Task: estimate the r²SCAN result for a (210)-oriented ScPtSi surface [Pnma].
Answer: electron work function 4.00 eV